With r2SCAN, we obtain for YHfZr$_{6}$Cu$_{4}$ in I4mm a volume of 20 Å³/atom.
With HSE06+D3, we obtain for Zr$_{4}$N$_{4}$BrClI$_{2}$ in C2 a volume of 23 Å³/atom.